Computed values

formula; symmetry; method; result; measured
HfCoNi; Imma; r2SCAN; "density 12.11 g/cm³; energy above competing phases 74 meV/atom; cohesive energy 5.59 eV/atom; states at Fermi level 0.69 per eV per atom"; -
chalcopyrite GaAlAs2; I-42d; r2SCAN; "density 4.49 g/cm³; energy above competing phases 4 meV/atom"; -
CaAl4; I4/mmm; r2SCAN; "density 2.34 g/cm³; energy above competing phases 0 meV/atom; cohesive energy 3.51 eV/atom; states at Fermi level 0.28 per eV per atom"; CaAl4 (phase not stated): density = 2.33 g/cm³ (X-ray density)
double perovskite Sr2MgUO6; -; r2SCAN+rVV10; "density 6.50 g/cm³; energy above competing phases -2 meV/atom; cohesive energy 6.24 eV/atom"; -
C2N2; Pa-3; r2SCAN+rVV10; "density 1.29 g/cm³; energy above competing phases 754 meV/atom; cohesive energy 5.52 eV/atom"; -
Magnéli phase V4O7; -; r2SCAN+U; "density 4.69 g/cm³; energy above competing phases -2 meV/atom"; -
HfTi6N7; R-3; r2SCAN; "density 6.80 g/cm³; energy above competing phases 15 meV/atom; cohesive energy 6.78 eV/atom; states at Fermi level 0.32 per eV per atom"; -
LaTaN3; Imma; r2SCAN; "density 8.94 g/cm³; energy above competing phases 129 meV/atom; cohesive energy 6.55 eV/atom; states at Fermi level 0.36 per eV per atom"; -
Y2TaC2; C2/c; r2SCAN; "density 7.34 g/cm³; energy above competing phases -13 meV/atom; cohesive energy 6.84 eV/atom; states at Fermi level 0.39 per eV per atom"; -
Bi7O5F11; C2; r2SCAN; "density 8.49 g/cm³; energy above competing phases -13 meV/atom; cohesive energy 3.93 eV/atom"; -
Hf3Al3C5; P63/mmc; r2SCAN; "density 8.61 g/cm³; energy above competing phases -4 meV/atom; cohesive energy 6.92 eV/atom; states at Fermi level 0.07 per eV per atom"; -
SmCo4B4; P42/n; r2SCAN; "density 7.77 g/cm³; energy above competing phases -16 meV/atom; states at Fermi level 0.40 per eV per atom"; -